Simulation summary

- Cs2NaTiBr6 in Fm-3m: PET-OMat-S (machine-learned potential) energy of formation -1.7 eV per atom
- indium gallium antimonide In2GaSb3 in C2/m, Sn atom occupying a Ga lattice site (Sn_Ga), 1-in-4 replacement: PBEsol density of states within about 0.4 eV of the Fermi level 0.389 states/eV per atom
- iron bismuth oxide FeBiO4 in Cmmm, neutral interstitial O (O_i), supercell size: 24 atoms: r2SCAN density of states within about 0.4 eV of the Fermi level 0.191 states/eV per atom, spin polarisation near the Fermi level -9.47 %, largest spin moment on one atom 3.944 μB
- NaIrS2 in P-3m1, (10-10) surface, 15.7 Å film: HSE06 surface energy 0.9 J/m²
- Cs2RuO2Cl4 in I4/mmm: HSE06 computed band gap 3.3 eV
- Sr2NiGe2 in C2/m, neutral Sr vacancy (8-fold site), 30-atom cell, from the pure elements: r2SCAN+rVV10 defect formation energy 2.6 eV
- Mo4C3Si in Pmm2, neutral N in an interstitial position (N_i), supercell size: 32 atoms: r2SCAN+SOC density of states within about 0.4 eV of the Fermi level 0.312 states/eV per atom
- PdPtSn intermetallic in P-62m: OFR2 (remark: doubtful) density of states within about 0.4 eV of the Fermi level 0.284 states/eV per atom
- Cu2ZnSiSSe3 in P1, neutral vacant Se site (Vac_Se) (site 1 of 2), supercell size: 40 atoms: r2SCAN computed widest gap near the Fermi level 0.678 eV, computed gap between filled and empty levels 0.458 eV
- Sr5Ga5Bi intermetallic in P-6m2, neutral vacant Sr site (Vac_Sr) (5-fold site), 33-atom supercell, elemental reference states: r2SCAN defect formation energy 1.5 eV
- FeCoPt intermetallic in Cmcm: MACE-MPA-0 (machine-learned potential) volume 13 Å³ per atom
- cesium manganese bromide in P63/mmc: HSE06 (remark: not the ground state) bulk modulus 12 GPa
- Ca3La2 intermetallic in R-3m, neutral interstitial Ca (Ca_i), 35-atom simulation cell, Ca-rich chemical potentials: LDA (remark: doubtful: it includes the strain energy of another functional's geometry) defect formation energy 1.1 eV
- hafnium zirconium nitride Hf5ZrN5 in C2/m, neutral vacant Hf site (Vac_Hf) (site 1 of 3), 44-atom supercell, elemental reference states: PBEsol defect formation energy 2.7 eV
- V2PdCu intermetallic in P4/mmm, neutral Pd on the vanadium site (Pd_V), 32-atom supercell, elemental reference states: r2SCAN defect formation energy -0.1 eV
- IrPd2Sn4 intermetallic, (10-11)-oriented film, ~11 Å thick, indexed on the ordered crystal's axes: r2SCAN work function 4.4 eV
- RuIrCuAl intermetallic in P4mm, Ag atom occupying a Cu lattice site (Ag_Cu), 1-in-8 replacement: r2SCAN-L density of states within about 0.4 eV of the Fermi level 0.735 states/eV per atom
- W2SeTe3 in P-3m1, neutral Te interstitial, 48-atom cell, from the pure elements: SevenNet-l3i5 (machine-learned potential) (remark: doubtful: it includes the strain energy of another functional's geometry) defect formation energy 2.1 eV
- Ca2VIr3 intermetallic in P63/mmc: r2SCAN density of states within about 0.4 eV of the Fermi level 0.682 states/eV per atom
- MAX-phase Zr2InN, Al atom occupying an In lattice site (Al_In), 1-in-8 replacement: LDA density of states within about 0.4 eV of the Fermi level 0.396 states/eV per atom
- ordered Sr0.5Ca0.5TiO3 in I-42m, (100) facet, thickness t = 8.1 Å: vdW-DF2 electron affinity 3.9 eV
- Nb6IrAu intermetallic in Pm-3: PET-OMat-S (machine-learned potential) energy of formation -0.3 eV per atom
- yttrium bismuth selenide YBiSe in P4/nmm, (100) facet, thickness t = 4.2 Å: MACE-MPA-0 (machine-learned potential) surface energy 0.2 J/m²
- SnGeSe4 in P21/m, sheet, 2 layers: BEEF-vdW ionization potential 6.0 eV